Calculated properties

Crystal; Space group; Method; Result
Ag3 Ba4 Cu1; Pmm2, orthorhombic; r²SCAN; "average Bader charge of Ba 1.08 e; average Bader charge of Cu -0.99 e; average Bader charge of Ag -1.11 e"
stillwellite-type CaBPO5; -; r²SCAN; "average Bader charge of Ca 1.70 e; average Bader charge of B 2.45 e; average Bader charge of P 3.88 e; average Bader charge of O -1.60 e"
Ti3As; P42/n; r²SCAN; "average Bader charge of Ti 0.69 e; average Bader charge of As -2.08 e"
Am1 Cd1 Hg2; Fm-3m, cubic; r²SCAN; "average Bader charge of Am 1.23 e; average Bader charge of Hg -0.66 e; average Bader charge of Cd 0.09 e"
Al3 Ga1 Y2 Zn4; P-4m2, tetragonal; r²SCAN; "average Bader charge of Y 1.62 e; average Bader charge of Zn -1.29 e; average Bader charge of Ga -0.49 e; average Bader charge of Al 0.80 e"
SnBi3Sb4; Amm2; r²SCAN+rVV10; "average Bader charge of Sn 0.31 e; average Bader charge of Bi 0.25 e; average Bader charge of Sb -0.26 e"
Ca1 K1 P1 S4; P2_1/m, monoclinic; r²SCAN+rVV10; "average Bader charge of K 0.85 e; average Bader charge of Ca 1.55 e; average Bader charge of P 1.63 e; average Bader charge of S -1.01 e"
elpasolite K2LiInF6; -; r²SCAN; "average Bader charge of K 0.90 e; average Bader charge of Li 0.92 e; average Bader charge of In 2.16 e; average Bader charge of F -0.81 e"